Computed values

Hg6S5Te [C2] was studied in DFT (PBEsol), where its computed band gap E_g equals 0.00 eV. rhombohedral Ti3Te2Se [No. 155] (in the Zr3Te2Se lattice) was studied in hybrid DFT (HSE06), where its computed band gap E_g equals 0.00 eV. cubic HfRuFeGe [No. 216] (in the TiRuFeGe lattice) was studied in hybrid DFT (HSE06), where its computed band gap E_g equals 1.33 eV. Within hybrid DFT (HSE06), NbMo2SiC4 [P3m1] (P3m1 order with 10% unlike pairs) is found to have a computed band gap E_g of 0.00 eV.